Computed values

formula & system & method & remark & result \\
\hline
aqueous cleavage of the Si-O bond of C8H24O4Si4 (SMILES C[Si]1(C)O[Si](C)(C)O[Si:1](C)(C)[O:2][Si](C)(C)O1, between its mapped atoms) by acid hydrolysis with H3O⁺ & plus 3 explicit H2O, etchant conc. 1 M, proceeding associatively & PBE0-D3(BJ)/SMD//B3LYP-D4 & this method missed its lab check; probably too high, as the hydronium must stay beside the bond & activation free energy at 25 °C (largest rise from the reactants or any earlier minimum) 99.0 kJ/mol; log10 of the reaction rate per bond in 1/s from the Eyring equation at 25 °C with 1 M etchant -4.6 \\
Al$_2$O$_3$ glass & reaction Al-O + CH3OH → Al-OCH3 + H-O of one molecule with one Al-O bond, in the product state for one representative 1.77 Å Al–O bond, attacked Al initially coordinated by 5 O, leaving O by 3 Al at 127° and 130° to that bond & r2SCAN+rVV10 & a learned potential made the glass; other bonds change too; the molecule splits at another bond first & q$_{Bader}$(attacked Al) 2.49 e; partial charge (Bader) on the leaving O -1.48 e; net Bader charge on the reacting molecule's O -1.43 e; QTAIM charge of the transferred H atom 0.63 e \\